First-principles data

DFT (r2SCAN) gives Pd4InGa5 in Cm an average bond length from In to its 6 closest atoms of 2.772 Å and an average bond length from Ga to its 6 closest atoms of 2.660 Å.
DFT (r2SCAN) predicts that InFeTa2O8 in Cm has an average bond length from In to its 6 closest atoms of 2.148 Å and an average bond length from Fe to its 6 closest atoms of 2.080 Å.
DFT (r2SCAN) predicts that monoclinic In3Pd6Sn5 in Cm has an average bond length from In to its 6 closest atoms of 2.830 Å and an average bond length from Sn to its 6 closest atoms of 2.810 Å.
hybrid DFT (HSE06) gives monoclinic ordered In0.25Ga0.75VO4 in C2 an average bond length from In to its 6 closest atoms of 2.131 Å and an average bond length from Ga to its 6 closest atoms of 2.017 Å.
DFT (r2SCAN) predicts that monoclinic ordered YSc2Al0.5In1.5N5 in C2 has an average bond length from In to its 6 closest atoms of 2.330 Å and an average bond length from Al to its 6 closest atoms of 2.192 Å.